DFT results

## Cl3NiRb [P6_3/mmc]
r²SCAN results
magnetic moment: 0.00 μ_B/atom

## LiNi3O4 [I4_122]
HSE results
magnetic moment: 0.12 μ_B/atom

## Cs3AuO3 [C2/m]
HSE results
magnetic moment: 0.00 μ_B/atom

## F6MoY [Fm-3m]
r²SCAN results
magnetic moment: 0.00 μ_B/atom

## Ba2H6Pt [Cmce]
r²SCAN results
magnetic moment: 0.00 μ_B/atom

## GdOBr [Pmmn]
GGA-PBE results
magnetic moment: 0.00 μ_B/atom

## Lu3TaO7 [C2221]
r2SCANh results
magnetic moment: 0.00 μ_B/atom

## CCo2 [P4_2/mnm]
GGA-PBE results
magnetic moment: 0.14 μ_B/atom